Simulation summary

When the reaction Hf* + F* + CH3COOH(g) → Hf(CH3COO)* + HF(g) at a top Hf atom (originally bonded to already come out onto the surface, 6.3 Å from its site, and has 6 F) on fluorinated (-111)-oriented slab of monoclinic HfO2 with 18.3 × 10¹⁴ fluorine atoms per cm² (for a reconstructed variant of the surface, lateral cell area 1.31 nm²) is calculated with ωB97M-V//r²SCAN+rVV10 (remark: not checked against measurements; a state may be metastable; the surface has many rebuilt forms, and lower ones may exist; the surface is metastable, as it has a lower form), the reaction energy of the ligand's uptake is -0.35 eV.

When the reaction AlCl3(PMe3)* + PMe3(g) → AlCl3(PMe3)2* at a top Al atom (originally bonded to 3 O) on clean (0001)-oriented α-Al2O3 slab (1.37 nm² supercell) is calculated with RPBE//r²SCAN+rVV10 (remark: not checked against measurements; a state may be metastable), the reaction energy of the ligand's uptake is 0.52 eV.

When the reaction ZnCl2(NMe3)* + NMe3(g) → ZnCl2(NMe3)2* at a top Zn atom (originally bonded to 3 O) on unmodified (10-10) surface of B4-type (wurtzite) ZnO (1.34 nm² supercell) is calculated with rev-vdW-DF2//r²SCAN+rVV10 (remark: not checked against measurements; a state may be metastable), the reaction energy of the ligand's uptake is -0.50 eV.

We ran HSE06-D3(BJ)//r²SCAN+rVV10 on the reaction Hf(PMe3)* + PMe3(g) → Hf(PMe3)2* at a top Hf atom (originally bonded to already come out onto the surface, 6.3 Å from its site, and has 6 F) on fluorinated (-111)-oriented slab of monoclinic HfO2 with 18.3 × 10¹⁴ fluorine atoms per cm² (for a reconstructed variant of the surface, lateral cell area 1.31 nm²) (remark: not checked against measurements; a state may be metastable; the surface has many rebuilt forms, and lower ones may exist; the surface is metastable, as it has a lower form) and found that its reaction energy of the ligand's uptake is -1.49 eV.

When the reaction Hf(NMe2)* + F* + HNMe2(g) → Hf(NMe2)2* + HF(g) at a top Hf atom (originally bonded to 6 F) on HfF4(100) (1.52 nm² supercell) is calculated with HSE06-D3(BJ)//r²SCAN+rVV10 (remark: not checked against measurements; a state may be metastable), the reaction energy of the ligand's uptake is 0.99 eV.

We ran ωB97M-V//r²SCAN+rVV10 on the reaction GaBr2* + F* + HBr(g) → GaBr3* + HF(g) at a top Ga atom (originally bonded to 3 F and 2 O) on fluorinated β-Ga2O3 (010) surface with an F coverage of 11.6 nm⁻² (1.37 nm² supercell) (remark: not checked against measurements; a state may be metastable; the surface is metastable, as it has a lower form) and found that its reaction energy of the ligand's uptake is 0.34 eV.

When the reaction AlBr* + F* + SiBr4(g) → AlBr2* + SiFBr3(g) at the added Al atom (originally bonded to 5 F) on α-AlF3(01-12) with one added AlF3 unit (1.92 nm² cell) is calculated with RPBE//r²SCAN+rVV10 (remark: not checked against measurements; a state may be metastable), the reaction energy of the ligand's uptake is 0.11 eV.

When the reaction Zr* + F* + HNMe2(g) → Zr(NMe2)* + HF(g) at the added Zr atom (originally bonded to 6 F) on β-ZrF4(100) bearing one additional ZrF4 unit (1.54 nm² supercell) is calculated with RPBE//r²SCAN+rVV10 (remark: not checked against measurements), the reaction energy of the ligand's uptake is 1.07 eV.

When the reaction Mg(Me2amd)* + Cl* + H(Me2amd)(g) → Mg(Me2amd)2* + HCl(g) (Me2amd = N,N'-dimethylacetamidinate) at a top Mg atom (originally bonded to 5 Cl) on MgCl2(10-14) (1.56 nm² supercell) is calculated with rev-vdW-DF2//r²SCAN+rVV10 (remark: not checked against measurements), the reaction energy of the ligand's uptake is 0.46 eV.

When the reaction Sn(tfac)* + Htfac(g) → Sn(tfac)2* + H* (on O) (tfac = trifluoroacetylacetonate) at a top Sn atom (originally bonded to 5 O) on (110)-oriented rutile SnO2 with a bare surface (1.29 nm² supercell) is calculated with ωB97M-V//r²SCAN+rVV10 (remark: not checked against measurements; a state may be metastable; crowded by its periodic images; sensitive to the slab's thickness), the reaction energy of the ligand's uptake is -0.37 eV.

We ran HSE06-D3(BJ)//r²SCAN+rVV10 on the reaction Hf* + F* + Al(CH3)3(g) → Hf(CH3)* + AlF(CH3)2(g) at a top Hf atom (originally bonded to 6 F) on HfF4(100) (1.52 nm² supercell) (remark: not checked against measurements) and found that its reaction energy of the ligand's uptake is 0.15 eV.

When the reaction Fe* + CO(g) → Fe(CO)* at a top Fe atom (originally bonded to 5 Cl) on FeCl2(10-14) (1.50 nm² supercell) is calculated with RPBE//r²SCAN+rVV10 (remark: not checked against measurements; another spin state is close in energy; its electronic state is in doubt), the reaction energy of the ligand's uptake is -0.23 eV.

When the reaction La(Me2amd)* + F* + H(Me2amd)(g) → La(Me2amd)2* + HF(g) (Me2amd = N,N'-dimethylacetamidinate) at a top La atom (originally bonded to 9 F) on LaF3(0001) (1.33 nm² cell) is calculated with ωB97M-V//r²SCAN+rVV10 (remark: not checked against measurements; a state may be metastable), the reaction energy of the ligand's uptake is 0.76 eV.

When the reaction Ni* + Cl* + NH3(g) → Ni(NH2)* + HCl(g) at a top Ni atom (originally bonded to 5 Cl) on NiCl2(10-14) (1.44 nm² supercell) is calculated with ωB97M-V//r²SCAN+rVV10 (remark: not checked against measurements), the reaction energy of the ligand's uptake is 0.68 eV.

When the reaction Al(OCH3)* + F* + Si(CH3)3(OCH3)(g) → Al(OCH3)2* + SiF(CH3)3(g) at a top Al atom (originally bonded to 4 F and 2 O) on amorphous form of AlOF (for a reconstructed variant of the surface, lateral cell area 1.39 nm²) is calculated with HSE06-D3(BJ)//r²SCAN+rVV10 (remark: not checked against measurements; one site of one small amorphous model), the reaction energy of the ligand's uptake is -0.42 eV.

We ran r²SCAN+rVV10 on the reaction Sc(CH3)2* + F* + Al(CH3)3(g) → Sc(CH3)3* + AlF(CH3)2(g) at a top Sc atom (originally bonded to 5 F) on ScF3(100) at its fivefold site (1.62 nm² cell) (remark: not checked against measurements) and found that its reaction energy of the ligand's uptake is 0.64 eV.